Relaxed structures from a DFT study of a free-standing (011) film of 8 cation layers cut from polar orthorhombic (Pca21) HfO2; polar axis c, with 1 H2O taken up on each face per 37 Å² cell

They can include metastable forms, forms that only their symmetry keeps from distorting, and reference structures, such as a clean host or a free molecule. Many lattices were held, and may come from another functional. Learned potentials proposed many of the starting structures, and made any amorphous part.

A film (4 H, 16 Hf and 34 O atoms), relaxed in r2SCAN+rVV10:
54
Lattice="5.2247 0 0 0 7.1084 0 0 0 31" pbc="T T F"
H 5.155 0.217 6.992
O 0.457 6.683 7.474
H 4.839 5.357 8.154
O 4.711 4.724 8.905
O 2.38 1.825 9.006
O 5.129 1.79 9.168
O 2.074 5.296 9.194
Hf 1.227 0.139 9.271
Hf 1.167 3.475 9.471
Hf 3.747 1.748 10.613
Hf 3.629 5.273 10.634
O 2.683 0.006 10.809
O 5.183 6.887 10.848
O 2.605 3.474 10.936
O 5.135 3.548 11.039
O 4.169 1.656 12.684
O 4.127 5.3 12.703
O 1.448 1.686 12.805
O 1.452 5.245 12.814
Hf 0.436 3.465 13.038
Hf 0.405 7.01 12.973
Hf 2.925 1.674 14.318
Hf 2.915 5.258 14.334
O 1.897 3.463 14.545
O 1.87 7.024 14.518
O 4.403 3.464 14.62
O 4.413 7.031 14.626
O 3.423 1.684 16.376
O 3.434 5.251 16.383
O 0.741 1.691 16.484
O 0.715 5.251 16.456
Hf 4.921 3.456 16.669
Hf 4.912 7.04 16.684
Hf 2.206 1.705 18.029
Hf 2.175 5.249 17.963
O 1.159 3.47 18.188
O 1.163 7.029 18.197
O 3.708 3.415 18.3
O 3.666 7.058 18.318
O 2.697 5.168 19.963
O 0.002 5.242 20.067
O 5.15 1.601 20.193
O 2.651 1.827 20.155
Hf 4.204 3.442 20.369
Hf 4.085 6.967 20.39
Hf 1.44 5.241 21.531
Hf 1.381 1.467 21.731
O 0.533 3.42 21.808
O 2.703 6.925 21.835
O 0.227 6.89 21.997
O 3.121 3.992 22.096
H 2.993 3.358 22.847
O 2.151 2.033 23.527
H 2.678 1.39 24.008
